{"compound": "an O vacancy near the interface of amorphous Al2O3 on monolayer MoS2", "system": "5.3 Å into the amorphous Al2O3 from interface 2, at a site bonded to 3 Al", "method": "r2SCAN+rVV10", "remark": "one site in one model; one charge is only metastable; the same calculation in HSE06 missed its lab check", "transition level above valence band of monolayer MoS2 (+1/0) [eV]": 1.85}